DFT results

Formula & Symmetry & Method & Remark & Result & measured \\
\hline
LiSrAs & Pnma & r²SCAN & - & mean electron effective mass 0.49 electron masses & - \\
Li2Ni2TiO5 & C2/m & r²SCAN+U & - & net magnetic moment 0.0 μB per atom & - \\
Ta4VC5 & I4/m & LDA & - & depth of absorption at 30.4 nm by TDDFT 6.5 nm; depth of absorption at 58.4 nm by TDDFT 6.0 nm; reflectance at 30.4 nm by TDDFT 3.31 %; reflectance at 58.4 nm by TDDFT 34.8 % & - \\
Zn3In2Te6 & R3 & derived from a calculation of effective masses (r²SCAN on HSE06+D3's structure, without spin-orbit coupling) & - & contrast between the electrons' and the holes' directions in r2SCAN 2.6 & - \\
Cs4TeS5 & Cm & r²SCAN+rVV10 & - & density 3.93 g/cm³; energy above competing phases 2 meV/atom; cohesive energy 3.13 eV/atom & - \\
SrZrO3 & R-3c & r²SCAN & - & electronic permittivity 4.24; lowest optical vibration at Γ -40 cm⁻¹; highest vibration at Γ, with the longitudinal shift 801 cm⁻¹ & - \\
LiAu2Br4 & P-42m & r²SCAN & - & spin polarisation of the current, negative for the minority spin 0.0 %; lowest plasma frequency of any direction 0.49 eV; highest plasma frequency in r2SCAN 3.45 eV; resistivity times mean free path 68.4 10⁻¹⁶ Ω m²; resistivity times mean free path, along the best axis 24.9 10⁻¹⁶ Ω m²; resistivity times mean free path, along the worst axis 544.6 10⁻¹⁶ Ω m² & - \\
SbF3 & R3m & r²SCAN+rVV10 & - & highest vibration at Γ, without the longitudinal shift 502 cm⁻¹; strongest Raman line between 120 and 400 cm⁻¹ 144 cm⁻¹; scattering efficiency of the strongest Raman line between 120 and 400 cm⁻¹ 111.1 10⁻⁹ per cm and steradian; scattering efficiency of all the Raman lines between 120 and 400 cm⁻¹, longitudinal ones aside 133.6 10⁻⁹ per cm and steradian; share of the strongest Raman line between 120 and 400 cm⁻¹ in the spectrum's area 30 % & - \\
ZnNbF6 & Fm-3m & r²SCAN & the magnetic order is undecided & net magnetic moment 0.0 μB per atom & - \\
Li3B2 & R-3m & isotropic Eliashberg theory in r²SCAN & - & superconducting temperature by isotropic Eliashberg theory 1.2 K & - \\
Zn2GeSiAs4 & I-4 & r²SCAN+rVV10 & - & hole mass in the heaviest direction 0.37 mₑ; holes' distance to the next band at their edge 0.08 eV; electrons' least distance to the next band, among the states near their edge 0.56 eV; holes' least distance to the next band, among the states near their edge 0.01 eV & - \\
PrBr3 & P63/m & r²SCAN+rVV10 & - & formation energy -2.2 eV per atom & formation enthalpy -891.2 kJ/mol, or -2.309 eV/atom (298.15 K) \\
Ga2Se3 & R3m & r²SCAN & - & net magnetic moment 0.0 μB per atom & - \\
CsAlS2 & C2/c & r²SCAN & - & volume 31 Å³ per atom & - \\
LiIn2PS2 & I-4m2 & r²SCAN+rVV10 with independent particles and r²SCAN+rVV10's gap, where absorption reaches 1 per μm & - & photon energy at which absorption reaches 1 per μm 1.76 eV & - \\
Y3TcRuSi3 & Cmc21 & r²SCAN & - & density 5.86 g/cm³; energy above competing phases 2 meV/atom; cohesive energy 5.70 eV/atom; states at Fermi level 0.50 per eV per atom & - \\